An O atom (bonded to 1 In, 1 Ga and 1 Zn; 2.96 Å from the defect) at an O vacancy holding two H (charge 0; as two H on metals; the missing O was bonded to 2 In, 1 Ga and 1 Zn; nearest metals Ga at 1.7 Å, Zn at 2.1 Å, In at 2.5 Å, In at 2.8 Å and Ga at 2.9 Å) in reduced-density amorphous InGaZnO$_4$ (ρ = 5.53 g cm⁻³) was studied in HSE06 on r²SCAN geometries (remark: such values missed their lab check; a learned potential made the glass), where its quadrupole coupling C_Q of ¹⁷O equals 5.95 MHz.